DFT results

Compound  Symmetry  System  Theory  Remark  Result
alpha-quartz silica  P3221, #154  interstitial oxygen (O_i), charge 0, C1 symmetry, atom: the defect's O, with 1 O and 1 Si as neighbours  r2SCAN  -  highest local vibrational mode (LVM) frequency with only this atom allowed to move 766 1/cm; single-atom vibrational frequency along the axis of intermediate stiffness with all other atoms frozen 634 1/cm; ν̃_E (softest axis, all other atoms fixed) 267 1/cm
anatase titanium dioxide  -  nitrogen-hydrogen pair (N_O–H_i), charge 0, Cs symmetry, atom: the defect's N, with 1 H and 3 Ti as neighbours  r2SCAN  -  highest local vibrational mode (LVM) frequency with only this atom allowed to move 908 1/cm; single-atom vibrational frequency along the axis of intermediate stiffness with all other atoms frozen 683 1/cm; ν̃_E (softest axis, all other atoms fixed) 487 1/cm
cubic indium oxide  -  germanium-nitrogen pair (GeIn–NO), charge 0, C1 symmetry, atom: the defect's N, with 1 Ge, 3 In and 1 O as neighbours  r2SCAN  -  highest local vibrational mode (LVM) frequency with only this atom allowed to move 663 1/cm; single-atom vibrational frequency along the axis of intermediate stiffness with all other atoms frozen 531 1/cm; ν̃_E (softest axis, all other atoms fixed) 497 1/cm
4H-silicon carbide  -  defect pair of a vanadium dopant on a silicon site and an interstitial fluorine atom, 4H polytype, charge +1, Cs symmetry, atom: the defect's F, with 1 C and 1 V as neighbours  HSE06 at r²SCAN's lattice  further local modes may be missing  highest local vibrational mode (LVM) frequency with only this atom allowed to move 809 1/cm
beta-silicon nitride  P63/m, #176  interstitial silicon (Si_i), charge -3, C3h symmetry, atom: the defect's Si, with 3 Si and 3 N as neighbours  r2SCAN  -  highest local vibrational mode (LVM) frequency with only this atom allowed to move 455 1/cm; single-atom vibrational frequency along the axis of intermediate stiffness with all other atoms frozen 454 1/cm; ν̃_E (softest axis, all other atoms fixed) 228 1/cm
zircon-type hafnium silicate  -  fluorine-vacancy pair (FO–VO), charge -2, Cs symmetry, atom: the defect's F, with 2 Hf, 1 O and 1 Si as neighbours  PBEsol at r²SCAN's lattice  -  highest local vibrational mode (LVM) frequency with only this atom allowed to move 418 1/cm
α-Al2O3  R-3c  C on O's site next to C on O's site, charge -2, C1 symmetry, atom: the defect's C with the shorter distance to its nearest Al, with 4 Al and 1 C as neighbours  r2SCAN  -  highest local vibrational mode (LVM) frequency with only this atom allowed to move 888 1/cm; single-atom vibrational frequency along the axis of intermediate stiffness with all other atoms frozen 774 1/cm; ν̃_E (softest axis, all other atoms fixed) 467 1/cm
monoclinic hafnium oxide  P21/c, #14  nitrogen-nitrogen pair (NO–NO), charge +4, at a 3-fold site of O, C1 symmetry, atom: one of the defect's two N, with 1 N and 3 Hf as neighbours  r2SCAN  -  highest local vibrational mode (LVM) frequency with only this atom allowed to move 1594 1/cm; single-atom vibrational frequency along the axis of intermediate stiffness with all other atoms frozen 352 1/cm; ν̃_E (softest axis, all other atoms fixed) 253 1/cm
diamond-cubic germanium  Fd-3m, #227  interstitial hydrogen atom (H_i), at the measured lattice, charge +1, D3d symmetry, atom: the defect's H, with 2 Ge as neighbours  r2SCAN  -  highest local vibrational mode (LVM) frequency with only this atom allowed to move 1943 1/cm; single-atom vibrational frequency along the axis of intermediate stiffness with all other atoms frozen 334 1/cm; ν̃_E (softest axis, all other atoms fixed) 321 1/cm
InGaZnO4 (IGZO)  P2/m, #10  hafnium-oxygen pair (Hf_In–O_i), Ga and Zn ordered in rows, charge +1, C1 but nearly Cs symmetry, atom: the defect's O, with 1 O, 1 Ga and 1 Hf as neighbours  r2SCAN  -  highest local vibrational mode (LVM) frequency with only this atom allowed to move 715 1/cm; single-atom vibrational frequency along the axis of intermediate stiffness with all other atoms frozen 496 1/cm; ν̃_E (softest axis, all other atoms fixed) 216 1/cm
h-BN  P63/mmc  interstitial H, at the measured lattice, charge -1, C3v symmetry, atom: the defect's H, with 1 B as neighbours  r2SCAN  -  highest local vibrational mode (LVM) frequency with only this atom allowed to move 2484 1/cm; single-atom vibrational frequency along the axis of intermediate stiffness with all other atoms frozen 1048 1/cm; ν̃_E (softest axis, all other atoms fixed) 1046 1/cm
diamond cubic silicon  Fd-3m, #227  interstitial silicon (Si_i), charge +2, Td symmetry, atom: the defect's Si, with 10 Si as neighbours  RPBE at r²SCAN's lattice  -  largest wavenumber from the one-atom partial Hessian (rest of the 64-site supercell frozen, one k-point) 244 1/cm